First-principles data

We ran HSE06+D3(BJ) on IO2F (space group Cc, monoclinic) (biaxially strained by +2% in the (010) plane) (remark: doubtful: it relaxed to a cell whose proportions differ from the given one's by over 8%) and found that its wavenumber of the lowest-lying optical phonon at the Brillouin zone centre (negative if imaginary) is 84.84 cm⁻¹.
When Sr2IrRhIn4 (space group Amm2) is calculated with PET-OMat-S (machine-learned potential), the wavenumber of the lowest-lying optical phonon at the Brillouin zone centre (negative if imaginary) is 64.90 cm⁻¹.
We ran DFT-LDA on YSi2 (space group P6/mmm) (+1.2% uniaxial strain along [1-100]) and found that its wavenumber of the lowest-lying optical phonon at the Brillouin zone centre (negative if imaginary) is 135.4 cm⁻¹.
We ran PET-MAD-S 1.6 (machine-learned potential) on Hf2Si (space group I4/mcm) (+2% uniaxial strain along [110]) and found that its wavenumber of the lowest-lying optical phonon at the Brillouin zone centre (negative if imaginary) is 104.4 cm⁻¹.